DFT results

With DFT-PBEsol, we obtain for kotulskite (palladium monotelluride) (space group P6₃/mmc) a bulk modulus B0 of 117 GPa.